Computed values

Formula  Symmetry  System  Theory  Remark  Result
α-Al2O3  R-3c  O_i–H_i center, charge 0, spin 1/2, about C1 symmetry, nucleus: O with 4 Al at 1.84 to 2.00 Å, 2.18 Å from the atom with the most spin  r²SCAN on HSE06 geometries  this charge is never the stable one  nuclear quadrupole coupling constant of ¹⁷O 1.84 MHz; ∫(ρ↑ − ρ↓) dV over the atom's Voronoi cell 0.049 electrons
low quartz (SiO2)  -  Cu_i–C_O center, charge 0, spin 1/2, about C1 symmetry, nucleus: O with 2 Si at 1.61 to 1.63 Å, 3.71 Å from the atom with the most spin  r²SCAN on HSE06 geometries  -  nuclear quadrupole coupling constant of ¹⁷O -5.38 MHz; ∫(ρ↑ − ρ↓) dV over the atom's Voronoi cell 0.006 electrons
hexagonal La2O3  P-3m1  vacancy of La next to a vacancy of O, charge -2, spin 1/2, on the O site with 4 La at a mean 2.39 Å, about Cs symmetry, nucleus: O with 6 La at 2.61 to 2.81 Å, 6.52 Å from the atom with the most spin, mean of 2 alike  r²SCAN on HSE06 geometries  -  nuclear quadrupole coupling constant of ¹⁷O 0.43 MHz; ∫(ρ↑ − ρ↓) dV over the atom's Voronoi cell 0.009 electrons
hafnon (HfSiO4)  -  V_O–V_O center, charge +1, spin 1/2, about C2v symmetry, nucleus: O with 1 Si at 1.65 Å and 2 Hf at 2.10 to 2.25 Å, 3.81 Å from the atom with the most spin, mean of 2 alike  PBEsol on HSE06 geometries  the sign means little, as η is near 1  nuclear quadrupole coupling constant of ¹⁷O 3.14 MHz
wurtzite ZnO  P63mc  N_i defect, charge +1, spin 1, about Cs symmetry, nucleus: O with 4 Zn at 1.93 to 1.98 Å, 2.95 Å from the atom with the most spin, mean of 2 alike  r²SCAN on HSE06 geometries  -  nuclear quadrupole coupling constant of ¹⁷O -0.81 MHz; ∫(ρ↑ − ρ↓) dV over the atom's Voronoi cell 0.029 electrons
rutile GeO2  -  H_i–N_O center, charge +1, spin 1/2, about Cs symmetry, nucleus: O with 3 Ge at 1.88 to 1.91 Å, 2.69 Å from the atom with the most spin, mean of 2 alike  r²SCAN on HSE06 geometries  -  nuclear quadrupole coupling constant of ¹⁷O 7.51 MHz; ∫(ρ↑ − ρ↓) dV over the atom's Voronoi cell 0.013 electrons
InGaZnO4  P2/m  Zn_Ga–Mg_Zn center, Ga and Zn ordered in rows, charge 0, spin 1/2, about C1 symmetry, nucleus: O with 3 Zn at 1.98 to 1.99 Å and 1 Ga at 2.00 Å, 2.63 Å from the atom with the most spin  r²SCAN on HSE06 geometries  -  nuclear quadrupole coupling constant of ¹⁷O -2.01 MHz; ∫(ρ↑ − ρ↓) dV over the atom's Voronoi cell 0.086 electrons
sinoite (Si2N2O)  -  Al_Si defect, charge +1, spin 1, about C1 symmetry, nucleus: O with 2 Si at 1.61 to 1.64 Å, 2.71 Å from the atom with the most spin  r²SCAN on HSE06 geometries  -  nuclear quadrupole coupling constant of ¹⁷O -5.04 MHz; ∫(ρ↑ − ρ↓) dV over the atom's Voronoi cell 0.035 electrons
monoclinic HfO2  P21/c  As_O defect, charge 0, spin 1/2, on the O site with 3 Hf at a mean 2.08 Å, about C1 symmetry, nucleus: O with 3 Hf at 2.07 to 2.21 Å, 2.59 Å from the atom with the most spin  PBEsol on HSE06 geometries  this charge is never the stable one; the sign means little, as η is near 1  nuclear quadrupole coupling constant of ¹⁷O -1.19 MHz
ordered Hf0.5Zr0.5O2  Pc  Ti_Hf defect, polar orthorhombic phase, Hf and Zr in alternate (001) planes, charge -2, spin 1, about C1 symmetry, nucleus: O with 2 Zr at 2.03 to 2.17 Å and 1 Hf at 2.10 Å, 3.59 Å from the atom with the most spin  r²SCAN on HSE06 geometries  -  nuclear quadrupole coupling constant of ¹⁷O 1.20 MHz; ∫(ρ↑ − ρ↓) dV over the atom's Voronoi cell 0.014 electrons
cubic In2O3  -  Cu_In defect, charge -1, spin 1/2, on the In site with 6 O at a mean 2.19 Å, about C2 symmetry, nucleus: O with 3 In at 2.13 to 2.18 Å and 1 Cu at 2.17 Å, 2.17 Å from the atom with the most spin, mean of 2 alike  r²SCAN on HSE06 geometries  -  nuclear quadrupole coupling constant of ¹⁷O 0.91 MHz; ∫(ρ↑ − ρ↓) dV over the atom's Voronoi cell 0.065 electrons
tetragonal SrTiO3  I4/mcm  V_Sr defect, charge -1, spin 1/2, about C1 symmetry, nucleus: O with 2 Ti at 1.88 to 2.07 Å and 2 Sr at 2.65 to 2.71 Å, 2.74 Å from the atom with the most spin, mean of 2 alike  DD-PBE0 on HSE06 geometries  this charge is never the stable one; some of the distortion may be the host's own; the sign means little, as η is near 1  nuclear quadrupole coupling constant of ¹⁷O -1.06 MHz
β-Ga2O3  C2/m  Mn on Ga's site, charge +1, spin 3/2, on the Ga site with 6 O at a mean 2.00 Å, about Cs symmetry, nucleus: O with 2 Ga at 1.87 Å and 1 Mn at 1.89 Å, 1.89 Å from the atom with the most spin  r²SCAN on HSE06 geometries  -  nuclear quadrupole coupling constant of ¹⁷O 6.68 MHz; ∫(ρ↑ − ρ↓) dV over the atom's Voronoi cell 0.041 electrons
rutile SnO2  P42/mnm  interstitial O, charge +1, spin 1/2, about C1 symmetry, nucleus: O with 1 O at 1.31 Å and 2 Sn at 2.09 to 2.34 Å, part of the defect and with the most spin, mean of 2 alike  r²SCAN on HSE06 geometries  the sign means little, as η is near 1  nuclear quadrupole coupling constant of ¹⁷O -13.7 MHz
monoclinic ZrO2  -  H_i defect, charge 0, spin 1/2, about C1 symmetry, nucleus: O with 4 Zr at 2.15 to 2.29 Å, 2.15 Å from the atom with the most spin  r²SCAN on HSE06 geometries  this charge is never the stable one; the sign means little, as η is near 1  nuclear quadrupole coupling constant of ¹⁷O 0.32 MHz
anatase TiO2  I41/amd  Y_Ti defect, charge +1, spin 1, about D2d symmetry, nucleus: O with 3 Ti at 1.92 to 1.99 Å, 2.68 Å from the atom with the most spin, mean of 8 alike  HSE06 hybrid DFT  a lower, rearranged state exists; the sign means little, as η is near 1  nuclear quadrupole coupling constant of ¹⁷O 1.18 MHz; EFG asymmetry parameter η 0.97
diamond cubic Si  -  O_i–In_Si center, charge 0, spin 1/2, about Cs symmetry, nucleus: O with 2 Si at 1.62 to 1.64 Å, part of the defect, 1.62 Å from the atom with the most spin  r²SCAN on HSE06 geometries  -  nuclear quadrupole coupling constant of ¹⁷O -4.92 MHz; ∫(ρ↑ − ρ↓) dV over the atom's Voronoi cell 0.049 electrons